First-principles data

- ordered HfSnS$_{3.5}$Se$_{0.5}$ in Cm, no. 8: DFT (r2SCAN) lattice parameter a 12.83 Å, length of lattice vector b 7.358 Å, length of lattice vector c 7.362 Å